Computed values

Compound & Space group & Theory & Result \\
\hline
TiNb2Pt & P42/mmc, #131 & r2SCAN & interband ε2 (0.5 eV) 104; interband ε2 (0.75 eV) 67; interband ε2 (1 eV) 56; interband ε2 (1.25 eV) 51; interband ε2 (1.5 eV) 51; interband ε2 (2 eV) 33 \\
CaNiBN & P4/nmm & r2SCAN & interband ε2 (0.5 eV) 6.1; interband ε2 (0.75 eV) 1.6; interband ε2 (1 eV) 4.6; interband ε2 (1.25 eV) 7.2; interband ε2 (1.5 eV) 11; interband ε2 (2 eV) 12 \\
Nb2Pd & Fmmm, #69 & r2SCAN & interband ε2 (0.5 eV) 59; interband ε2 (0.75 eV) 50; interband ε2 (1 eV) 43; interband ε2 (1.25 eV) 45; interband ε2 (1.5 eV) 44; interband ε2 (2 eV) 31 \\
TaCo3B2 & P6/mmm, #191 & r2SCAN & interband ε2 (3 eV) 15; interband ε2 (5 eV) 7.2 \\
SrBiO3 & R-3c & r2SCAN & interband ε2 (3 eV) 2.5; interband ε2 (5 eV) 3.8 \\
Sr2Pd3PtSn4 & P-4m2, #115 & r2SCAN & interband ε2 (0.5 eV) 46; interband ε2 (0.75 eV) 58; interband ε2 (1 eV) 35; interband ε2 (1.25 eV) 28; interband ε2 (1.5 eV) 18; interband ε2 (2 eV) 8.7 \\
Y3Mg3AuAl2 & P-62m, #189 & r2SCAN & interband ε2 (0.5 eV) 58; interband ε2 (0.75 eV) 45; interband ε2 (1 eV) 36; interband ε2 (1.25 eV) 28; interband ε2 (1.5 eV) 30; interband ε2 (2 eV) 21 \\
GdPd & Cmcm & r2SCAN & interband ε2 (0.5 eV) 31; interband ε2 (0.75 eV) 31; interband ε2 (1 eV) 23; interband ε2 (1.25 eV) 20; interband ε2 (1.5 eV) 19; interband ε2 (2 eV) 16 \\
ScMg2Pd5 & I4/mmm, #139 & r2SCAN & interband ε2 (3 eV) 12; interband ε2 (5 eV) 5.3 \\
MgZr3Al & Cmcm, #63 & r2SCAN & interband ε2 (3 eV) 15; interband ε2 (5 eV) 6.9 \\
ZrRhIrCu & Pmmm, #47 & r2SCAN & interband ε2 (3 eV) 26; interband ε2 (5 eV) 10 \\
ZrTi5N4 & C2/m, #12 & r2SCAN & interband ε2 (0.5 eV) 53; interband ε2 (0.75 eV) 40; interband ε2 (1 eV) 35; interband ε2 (1.25 eV) 34; interband ε2 (1.5 eV) 27; interband ε2 (2 eV) 18 \\
La2In3Si & Pmm2 & r2SCAN & interband ε2 (3 eV) 16; interband ε2 (5 eV) 7.7 \\
GaAlBi & P-1, #2 & r2SCAN & interband ε2 (0.5 eV) 90; interband ε2 (0.75 eV) 73; interband ε2 (1 eV) 69; interband ε2 (1.25 eV) 52; interband ε2 (1.5 eV) 46; interband ε2 (2 eV) 32 \\
SrMg3Zn2 & P6/mmm, #191 & r2SCAN & interband ε2 (3 eV) 5.1; interband ε2 (5 eV) 2.1 \\
Er2Cu2In & P4/mbm, #127 & r2SCAN & interband ε2 (0.5 eV) 54; interband ε2 (0.75 eV) 30; interband ε2 (1 eV) 34; interband ε2 (1.25 eV) 29; interband ε2 (1.5 eV) 19; interband ε2 (2 eV) 16 \\
Sr2MgPd2 & C2/m & r2SCAN & interband ε2 (3 eV) 6.7; interband ε2 (5 eV) 3.0 \\
HoNi2Si2 & I4/mmm, #139 & r2SCAN & interband ε2 (0.5 eV) 52; interband ε2 (0.75 eV) 43; interband ε2 (1 eV) 24; interband ε2 (1.25 eV) 15; interband ε2 (1.5 eV) 13; interband ε2 (2 eV) 9.5 \\
Sc3In3ZrSe8 & R-3m, #166 & r2SCAN+rVV10 & interband ε2 (0.5 eV) 0.10; interband ε2 (0.75 eV) 0.07; interband ε2 (1 eV) 0.15; interband ε2 (1.25 eV) 1.3; interband ε2 (1.5 eV) 2.8; interband ε2 (2 eV) 5.7 \\
LaPdCuAs2 & I-4m2 & r2SCAN & interband ε2 (3 eV) 12; interband ε2 (5 eV) 9.0 \\
LaMn2P2 & I4/mmm, #139 & r2SCAN & interband ε2 (3 eV) 12; interband ε2 (5 eV) 8.2 \\
CaCoRuAs2 & I-4m2 & r2SCAN & interband ε2 (3 eV) 7.7; interband ε2 (5 eV) 9.6 \\
Ca4Ni2Ga3 & C2/m, #12 & r2SCAN & interband ε2 (3 eV) 7.7; interband ε2 (5 eV) 4.2 \\
TaNi6Zn & P4/mmm & r2SCAN & interband ε2 (0.5 eV) 29; interband ε2 (0.75 eV) 39; interband ε2 (1 eV) 53; interband ε2 (1.25 eV) 52; interband ε2 (1.5 eV) 53; interband ε2 (2 eV) 38 \\